Calculated properties

an O vacancy near the interface of amorphous Al2O3 on β-Ga2O3(-201), 3.3 Å into the β-Ga2O3 from interface 1
functional: TASK
remark: one site in one model; a metastable level in HSE06; the same calculation in HSE06 missed its lab check
ε(+2/+1) above the β-Ga$_{2}$O$_{3}$ valence band maximum: 2.49 eV
ε(+1/0) above the β-Ga$_{2}$O$_{3}$ valence band maximum: 2.14 eV